First-principles data

A surface Ta atom (bonded to 5 N and H, and to C of the adsorbate; 0.7 Å below the adsorbate-free surface's top heavy atom) beside intact adsorbed SiMe2(NMe2)2 on distorted form of the adsorbate-free c-TaN(100) surface (adsorbed at an areal density of 0.65/nm²) was studied in r2SCAN+rVV10 (remark: the thin slab distorts; the surface is metastable, as it has a lower form; partly dissociated, with a bond stretched by over 18%), where its shortest bond length Ta-N equals 2.16 Å, its longest bond length Ta-N equals 2.34 Å, its bond length Ta-H equals 2.27 Å and its bond length Ta-C (to the adsorbate) equals 2.81 Å.